Calculated properties

| formula | space group | system | method | remark | result |
|---|---|---|---|---|---|
| Mo$_{6}$PbSn | Pm$\bar{3}$ | fixed Nb$_{6}$PbSn cell | DFT-PBE | - | average nearest-neighbor distance 2.675 Å; mean distance between the molybdenum site and the 14 closest atoms 3.104 Å |
| B33 ZrNi | Cmcm | (001) biaxial strain, ε$_{∥}$ = -2.4%, ε$_{⊥}$ = 0 | DFT-r2SCAN | - | average nearest-neighbor distance 2.616 Å; smallest first-neighbour distance of nickel 2.599 Å; longest Ni bond length in the first coordination shell 2.706 Å |
| TiTa$_{2}$C$_{3}$ | P$\bar{3}$m1 | fixed HfTa$_{2}$C$_{3}$ cell | DFT-r2SCAN | - | average nearest-neighbor distance 2.252 Å; mean distance between the titanium site and the 6 closest atoms 2.255 Å |
| L12 NbRu3 | Pm-3m | -2.4% biaxial strain in the (001) plane, other dimensions held | DFT-PBEsol | - | average nearest-neighbor distance 2.657 Å; smallest first-neighbour distance of niobium 2.657 Å; longest Nb bond length in the first coordination shell 2.690 Å |
| AgLi | Pm-3m | on the lattice of AgMg | DFT-PBE | - | average nearest-neighbor distance 2.886 Å; mean distance between the lithium site and the 8 closest atoms 2.886 Å |
| Zr$_{2}$MoTiSe$_{8}$ | - | nanosheet | DFT-PBEsol | - | average nearest-neighbor distance 2.574 Å; distance between the outermost atomic planes 3.297 Å; cell parameter a 7.068 Å; lattice parameter b 12.24 Å; mean distance between the molybdenum site and the 6 closest atoms 2.565 Å |
| W$_{3}$AlMo$_{2}$N$_{6}$ | Cm | shear strain of +2.25% between the [001] and [010] directions | DFT-PBE | - | average nearest-neighbor distance 2.093 Å; smallest first-neighbour distance of tungsten 2.105 Å; longest W bond length in the first coordination shell 2.289 Å |
| CoAl2 | Cmmm | on the lattice of TiAl2 | DFT (LDA) | - | average nearest-neighbor distance 2.622 Å; mean distance between the cobalt site and the 12 closest atoms 2.814 Å |
| InSc$_{2}$AlN$_{4}$ | P$\bar{4}$m2 | -2.25% [100] uniaxial strain, lateral dimensions fixed | DFT-PBE | - | average nearest-neighbor distance 2.040 Å; smallest first-neighbour distance of aluminum 1.940 Å; longest Al bond length in the first coordination shell 1.962 Å |
| VFeBr$_{6}$ | - | nanosheet, biaxial in-plane strain ε = -0.8% | DFT-PBEsol | not the ground state | average nearest-neighbor distance 2.411 Å; distance between the outermost atomic planes 2.775 Å; smallest first-neighbour distance of bromine 2.400 Å; longest Br bond length in the first coordination shell 2.485 Å |
| NbPBr | P-6m2 | +1.5% biaxial strain in the (0001) plane, other dimensions held | PBE+D3(BJ) | - | average nearest-neighbor distance 2.587 Å; smallest first-neighbour distance of phosphorus 2.509 Å; longest P bond length in the first coordination shell 2.509 Å |
| Sc$_{2}$TeSe | R$\bar{3}$m | fixed Bi$_{2}$TeSe cell | DFT-PBEsol | - | average nearest-neighbor distance 3.049 Å; mean distance between the scandium site and the 6 closest atoms 3.124 Å |
| Rb2Ni3S4 | Fmmm | -2.25% uniaxial strain along [010], other dimensions held | DFT-PBEsol | - | average nearest-neighbor distance 2.419 Å; smallest first-neighbour distance of sulfur 2.170 Å; longest S bond length in the first coordination shell 2.183 Å |
| ZnHgSeTe | P3m1 | fixed CdHgSeTe cell | DFT-PBE | - | average nearest-neighbor distance 2.744 Å; mean distance between the zinc site and the 4 closest atoms 2.734 Å |
| ScGaAlN3 | I4mm | +3% uniaxial strain along [110], other dimensions held | DFT-PBE | - | average nearest-neighbor distance 2.042 Å; smallest first-neighbour distance of scandium 2.179 Å; longest Sc bond length in the first coordination shell 2.244 Å |
| BaCaRu$_{2}$O$_{6}$ | I$\bar{4}$2m | fixed SrCaRu$_{2}$O$_{6}$ cell | DFT-PBE | - | average nearest-neighbor distance 2.100 Å; mean distance between the barium site and the 8 closest atoms 2.706 Å |
| K$_{2}$TaNbO$_{6}$ | Pmm2 | - | DFT-PBE | doubtful: the cell's symmetry or starting geometry may have kept it from a lower structure | average nearest-neighbor distance 2.119 Å; smallest first-neighbour distance of niobium 1.856 Å; longest Nb bond length in the first coordination shell 2.250 Å |
| Cd$_{3}$MnAs$_{2}$I$_{2}$ | P3m1 | +2% [1$\bar{1}$00] uniaxial strain, lateral dimensions fixed | DFT-PBEsol | - | average nearest-neighbor distance 2.622 Å; smallest first-neighbour distance of arsenic 2.400 Å; longest As bond length in the first coordination shell 2.605 Å |
| Ru4RhCoAl6 | P4mm | +2.25% biaxial strain in the (001) plane, other dimensions held | DFT-PBEsol | - | average nearest-neighbor distance 2.592 Å; smallest first-neighbour distance of rhodium 2.610 Å; longest Rh bond length in the first coordination shell 2.619 Å |
| Hf$_{3}$ZrO$_{8}$ | P$\bar{4}$m2 | +1.5% [100] uniaxial strain, lateral dimensions fixed | DFT-PBE | - | average nearest-neighbor distance 2.072 Å; smallest first-neighbour distance of zirconium 2.074 Å; longest Zr bond length in the first coordination shell 2.089 Å |
| tellurium | Pm$\bar{3}$m | shear strain of +3% between the [110] and [001] directions | DFT-PBEsol | - | average nearest-neighbor distance 3.152 Å; smallest first-neighbour distance of tellurium 3.152 Å; longest Te bond length in the first coordination shell 3.152 Å |
| CoFePt$_{2}$Ni$_{4}$ | Pmmm | (001) biaxial strain, ε$_{∥}$ = +1.6%, ε$_{⊥}$ = 0 | DFT (LDA) | - | average nearest-neighbor distance 2.548 Å; smallest first-neighbour distance of cobalt 2.545 Å; longest Co bond length in the first coordination shell 2.575 Å |
| Fe$_{3}$Co$_{3}$Ga$_{2}$C | P4mm | (001) biaxial strain, ε$_{∥}$ = +1%, ε$_{⊥}$ = 0 | DFT-PBE | - | average nearest-neighbor distance 2.193 Å; smallest first-neighbour distance of cobalt 1.894 Å; longest Co bond length in the first coordination shell 1.905 Å |
| Cd$_{2}$Zn$_{3}$S$_{3}$Se$_{2}$ | R3m | +3% [0001] uniaxial strain, lateral dimensions fixed | DFT-r2SCAN | - | average nearest-neighbor distance 2.420 Å; smallest first-neighbour distance of cadmium 2.538 Å; longest Cd bond length in the first coordination shell 2.693 Å |
| TiGeSi2N4O2 | P1 | +2% uniaxial strain along [010], other dimensions held | DFT-PBE | - | average nearest-neighbor distance 1.720 Å; smallest first-neighbour distance of germanium 1.800 Å; longest Ge bond length in the first coordination shell 1.867 Å |
| copper(II) selenide | P4/nmm | -2.25% [100] uniaxial strain, lateral dimensions fixed | PBE+D3(BJ) | - | average nearest-neighbor distance 2.422 Å; smallest first-neighbour distance of selenium 2.422 Å; longest Se bond length in the first coordination shell 2.423 Å |
| SnGe$_{3}$Si$_{2}$N$_{8}$ | Pm | (010) biaxial strain, ε$_{∥}$ = +1%, ε$_{⊥}$ = 0 | DFT-PBE | - | average nearest-neighbor distance 1.821 Å; smallest first-neighbour distance of germanium 1.859 Å; longest Ge bond length in the first coordination shell 1.903 Å |
| Hf$_{2}$ZrS$_{6}$ | - | nanosheet, biaxial in-plane strain ε = +2% | DFT-PBEsol | - | average nearest-neighbor distance 2.543 Å; distance between the outermost atomic planes 2.829 Å; smallest first-neighbour distance of zirconium 2.562 Å; longest Zr bond length in the first coordination shell 2.568 Å |
| GeGa$_{2}$Se$_{4}$ | - | nanosheet | DFT-PBEsol | - | average nearest-neighbor distance 2.552 Å; distance between the outermost atomic planes 9.399 Å; cell parameter a 3.730 Å; mean distance between the gallium site and the 6 closest atoms 2.634 Å |
| Ti$_{4}$SeS$_{7}$ | - | nanosheet | DFT-PBEsol | - | average nearest-neighbor distance 2.409 Å; distance between the outermost atomic planes 3.052 Å; cell parameter a 6.721 Å; mean distance between the titanium site and the 6 closest atoms 2.421 Å |
| In$_{2}$AsSb | P3m1 | +3% [0001] uniaxial strain, lateral dimensions fixed | DFT-PBE | - | average nearest-neighbor distance 2.759 Å; smallest first-neighbour distance of arsenic 2.728 Å; longest As bond length in the first coordination shell 2.750 Å |
| SbNbSe$_{4}$ | - | nanosheet, biaxial in-plane strain ε = +3% | DFT-PBE | - | average nearest-neighbor distance 2.654 Å; distance between the outermost atomic planes 3.026 Å; smallest first-neighbour distance of niobium 2.595 Å; longest Nb bond length in the first coordination shell 2.658 Å |